Simulation summary

compound  symmetry  case  theory  result  experiment
orthorhombic In2AuGaP4  No. 25  -  PET-MAD-S 1.6 (machine-learned potential)  wavenumber of the lowest-lying optical phonon at the Brillouin zone centre (negative if imaginary) 59.03 cm-1  -
trigonal Cu2InAlO4  No. 164  at the lattice parameters of Cu2GaAlO4  DFT-PBE  wavenumber of the lowest-lying optical phonon at the Brillouin zone centre (negative if imaginary) 25.42 cm-1; average electronic part of the relative permittivity 5.666; n_avg (long-wavelength limit, mean over directions) 2.380  -
hexagonal W2TaN3  No. 187  -  SevenNet-l3i5 (machine-learned potential)  wavenumber of the lowest-lying optical phonon at the Brillouin zone centre (negative if imaginary) 68.86 cm-1  -
trigonal ordered Si0.5Ge0.25Sn0.25  No. 156  -  WC  wavenumber of the lowest-lying optical phonon at the Brillouin zone centre (negative if imaginary) 58.93 cm-1  -
monoclinic Ti3VO8  No. 8  -  DFT-PBEsol  wavenumber of the lowest-lying optical phonon at the Brillouin zone centre (negative if imaginary) 129.1 cm-1  -
trigonal ordered Ga0.5In0.5N  No. 156  -  MACE-MPA-0 (machine-learned potential)  wavenumber of the lowest-lying optical phonon at the Brillouin zone centre (negative if imaginary) 101.5 cm-1  -
trigonal Ga2NP  No. 156  -  MACE-MPA-0 (machine-learned potential)  wavenumber of the lowest-lying optical phonon at the Brillouin zone centre (negative if imaginary) 89.61 cm-1  -
PdNi2  Immm  -  MACE-MPA-0 (machine-learned potential)  wavenumber of the lowest-lying optical phonon at the Brillouin zone centre (negative if imaginary) 139.3 cm-1  -
AlB2-type YB2  P6/mmm  -3% uniaxial strain along [11-20]  PET-MAD-S 1.6 (machine-learned potential)  wavenumber of the lowest-lying optical phonon at the Brillouin zone centre (negative if imaginary) 321.3 cm-1  -
Sc3In2N5  R-3m  -0.75% biaxial strain in the (0001) plane  MACE-MPA-0+D3(BJ) (machine-learned potential)  wavenumber of the lowest-lying optical phonon at the Brillouin zone centre (negative if imaginary) 80.85 cm-1  -
4H-germanium  -  under biaxial strain of +3% in the (10-10) plane  GFN1-xTB (tight binding)  wavenumber of the lowest-lying optical phonon at the Brillouin zone centre (negative if imaginary) 42.29 cm-1  -
monoclinic Zn2SiGeAs4  No. 7  -  MACE-MPA-0 (machine-learned potential)  wavenumber of the lowest-lying optical phonon at the Brillouin zone centre (negative if imaginary) 58.89 cm-1  -
wurtzite gallium phosphide  -  -  DFT (LDA)  wavenumber of the lowest-lying optical phonon at the Brillouin zone centre (negative if imaginary) 74.18 cm-1  -
orthorhombic ZnHgSeTe  No. 25  under biaxial strain of -0.5% in the (100) plane  SevenNet-0 (machine-learned potential)  wavenumber of the lowest-lying optical phonon at the Brillouin zone centre (negative if imaginary) 34.29 cm-1  -
Tl3ClBr2  P-6m2  -1.2% biaxial strain in the (0001) plane  DFT-PBE  wavenumber of the lowest-lying optical phonon at the Brillouin zone centre (negative if imaginary) 20.65 cm-1  -
trigonal MgZn5S3Se3  No. 156  -  PET-MAD-S 1.6 (machine-learned potential)  wavenumber of the lowest-lying optical phonon at the Brillouin zone centre (negative if imaginary) 33.26 cm-1  -
CdSiNSb  P3m1  +1.5% uniaxial strain along [1-100], other dimensions held  MACE-MPA-0 (machine-learned potential)  wavenumber of the lowest-lying optical phonon at the Brillouin zone centre (negative if imaginary) 65.26 cm-1  -
trigonal Sn2Pb3Si3  No. 156  -  SevenNet-l3i5 (machine-learned potential)  wavenumber of the lowest-lying optical phonon at the Brillouin zone centre (negative if imaginary) 19.34 cm-1  -
tetragonal MnFePdCo  No. 99  -  PET-OMat-S (machine-learned potential)  wavenumber of the lowest-lying optical phonon at the Brillouin zone centre (negative if imaginary) 128.5 cm-1  -
tetragonal ordered Cd0.5Hg0.5S  No. 115  biaxially strained by -2.25% in the (001) plane, cell otherwise fixed  Stillinger-Weber (force field)  wavenumber of the lowest-lying optical phonon at the Brillouin zone centre (negative if imaginary) 104.1 cm-1  -
hexagonal ordered W0.5Mo0.5O2  No. 187  -  PBE+U+D3(BJ)  wavenumber of the lowest-lying optical phonon at the Brillouin zone centre (negative if imaginary) 23.93 cm-1  -
tetragonal ordered Sn0.5Ge0.5O2  No. 119  +2.4% strain applied along the [001] axis  PBE+D3(BJ)  wavenumber of the lowest-lying optical phonon at the Brillouin zone centre (negative if imaginary) 138.0 cm-1  -
tetragonal Nb2Se5  No. 139  -  SevenNet-0 (machine-learned potential)  wavenumber of the lowest-lying optical phonon at the Brillouin zone centre (negative if imaginary) -64.04 cm-1  -
zinc-blende AlP  F-43m  +1.5% uniaxial strain along [001]  DFT (LDA)  wavenumber of the lowest-lying optical phonon at the Brillouin zone centre (negative if imaginary) 435.7 cm-1; average electronic part of the relative permittivity 8.336; n_avg (long-wavelength limit, mean over directions) 2.887; birefringence Δn (n_e − n_o) 0.019  unstrained AlP (F-43m): refractive index 3.027; unstrained AlP (cubic, F-43m): electronic permittivity 7.4